{"compound": "orthorhombic VHfSi₂", "space_group": "Cmmm", "method": "r²SCAN", "electronic density of states at the Fermi level N(EF) [states/eV per atom]": 0.494, "average Fermi velocity [10⁵ m/s]": 4.248}
{"compound": "rhombohedral AlY₂Sc₂N₅", "space_group": "R3m", "system": "under 15 GPa", "method": "PBEsol", "relative volume change [%]": -6.470}